Computed values

clean Si(001)-(2×1) surface, εxx = εyy = −3.0%, reaction BH3(g) → BH2* + H* (dissociative adsorption) at the two atoms of one dimer (bare Si and bare Si), 2.22 nm² surface cell; r2SCAN+rVV10; zero-point energy correction to the activation energy from the adsorbed state: -0.05 eV; zero-point correction to ETS, with the separated reactants as the zero of energy: 0.06 eV; zero-point vibrational energy (ZPVE) correction to the adsorption energy of the reactant before it reacts: 0.11 eV; ZPE(product) − ZPE(separated reactants): 0.07 eV
α-cristobalite SiO2(101) terminated by 4.9 non-geminal single silanol groups per nm², reaction O-H* + P(NMe2)3 → O-P(NMe2)2* + HNMe2 (first ligand exchange), 1.63 nm² surface cell; r2SCAN+rVV10; zero-point energy correction to the activation energy from the adsorbed state: 0.02 eV; zero-point correction to ETS, with the separated reactants as the zero of energy: 0.05 eV; zero-point vibrational energy (ZPVE) correction to the adsorption energy of the reactant before it reacts: 0.03 eV; ΔZPE of reaction (separated reactants → separated products): -0.01 eV